Calculated properties

r²SCAN on HSE06 geometries gives Cr at the In position in bixbyite In2O3 [Ia-3, No. 206] (charge +2, spin 1/2, on the In site with 6 O at a mean 2.19 Å, about C2 symmetry, nucleus: In with 6 O at 2.12 to 2.32 Å, 3.35 Å from the atom with the most spin, mean of 2 alike) a quadrupolar coupling constant C_Q of ¹¹⁵In of -90.8 MHz and a ∫(ρ↑ − ρ↓) dV over the atom's Voronoi cell of 0.005 electrons.
r²SCAN on HSE06 geometries gives vanadium at the Ga position in monoclinic InGaZnO4 [P2/m, No. 10] (Ga and Zn ordered in rows, charge 0, spin 1, about Cs symmetry, nucleus: In with 6 O at 2.15 to 2.21 Å, 3.63 Å from the atom with the most spin, mean of 2 alike) a quadrupolar coupling constant C_Q of ¹¹⁵In of 143 MHz and a ∫(ρ↑ − ρ↓) dV over the atom's Voronoi cell of 0.004 electrons.
PBEsol on HSE06 geometries predicts that In at the Sn position next to In at the Sn position in rutile SnO2 (charge 0, spin 1, about Cs symmetry, nucleus: In with 6 O at 2.07 to 2.30 Å, part of the defect, 2.25 Å from the atom with the most spin) (remark: not a gapped ground state in this method) has a quadrupolar coupling constant C_Q of ¹¹⁵In of 177 MHz and a ∫(ρ↑ − ρ↓) dV over the atom's Voronoi cell of -0.008 electrons.
PBEsol on HSE06 geometries gives In at the Ga position next to Be at the Ga position in GaN (charge 0, spin 1/2, about C1 symmetry, nucleus: In with 4 N at 2.10 to 2.12 Å, part of the defect, 3.82 Å from the atom with the most spin) (remark: the sign means little, as η is near 1) a quadrupolar coupling constant C_Q of ¹¹⁵In of -59.0 MHz.